Computed values

S (No. 166)
functional: SCAN+rVV10
density of states within about 0.2 eV of the Fermi level: 1.021 states/eV per atom
mean Fermi velocity: 3.624 10⁵ m/s

TiMoCo (P3m1), on the lattice of WMoCo
functional: DFT (LDA)
density of states within about 0.2 eV of the Fermi level: 1.373 states/eV per atom
mean Fermi velocity: 2.448 10⁵ m/s
spin polarisation near the Fermi level: -10.76 %
largest spin moment on one atom: 0.720 μB

Hf5C4O (No. 166), cell parameters taken from Ti5C4O
functional: r²SCAN+D3(BJ)
density of states within about 0.2 eV of the Fermi level: 0.223 states/eV per atom

intermetallic TaCo3 (No. 139), cell parameters taken from TaIr3
functional: DFT-PBEsol
density of states within about 0.2 eV of the Fermi level: 1.254 states/eV per atom
spin polarisation near the Fermi level: -70.91 %
shear modulus (Hill average): 47.78 GPa
Young's modulus (Hill average): 115.1 GPa
elastic constant C11: 115.4 GPa
elastic constant C12: 49.52 GPa

PdNb2S6 (C2/m)
functional: r²SCAN+rVV10
density of states within about 0.2 eV of the Fermi level: 0.141 states/eV per atom

FePSe4 (C2/m)
functional: PBEsol+SOC
density of states within about 0.2 eV of the Fermi level: 0.441 states/eV per atom
largest spin moment on one atom: 1.026 μB
largest orbital moment on one atom, in size: 0.044 μB

intermetallic Pt5Ni2 (No. 139), uniaxial strain ∥ [110]: +1.5%
functional: HISS
remark: doubtful: the cells may be in different spin or electronic states, so their differences needn't come from the stated change
density of states within about 0.2 eV of the Fermi level: 0.465 states/eV per atom
spin polarisation near the Fermi level: -50.41 %
largest spin moment on one atom: 1.013 μB

intermetallic Mn3FePt2 (No. 123)
functional: DFT-r2SCAN
density of states within about 0.2 eV of the Fermi level: 0.527 states/eV per atom
spin polarisation near the Fermi level: -28.40 %
largest spin moment on one atom: 3.971 μB